- Re(0001) with 8.6×10¹⁴ F/cm² on its terrace, etch step *ReF5 + *F → ReF6(g) (the Re is an adatom, and takes F from the terrace), cell area 1.05 nm²: r²SCAN+rVV10 rhenium-fluorine distance in the transition-state geometry, for the bond that forms 2.32 Å, Re–F separation at the saddle point (shortest of 3 bonds broken in the reaction) 2.09 Å, Re–F separation at the saddle point (longest of 3 bonds broken in the reaction) 3.95 Å, lower bound on the magnitude of the transition-state imaginary frequency 115 1/cm